Computed values

abstraction TS for GeCl2(g) + SiCl3(g) → GeCl(g) + SiCl4(g), reaction path with spin multiplicity 2 / ωB97X-D3(BJ) / r_Ge–Cl (breaking bond) 2.46 Å / bond order (Mayer) of the Ge–Cl bond undergoing cleavage 0.52 / d(Si–Cl) of the forming bond 2.28 Å / Mayer bond order between the bond-forming Si and Cl atoms 0.75
post-reaction complex of the ligand exchange WO2Cl2 + GeH4 → WH(O)2Cl + GeH3Cl in the gas phase, singlet spin state / ωB97X-D3(BJ) / Ge-Cl bond distance (bond that forms during the reaction) 2.20 Å / Mayer bond order of the Ge–Cl bond formed in the reaction 0.84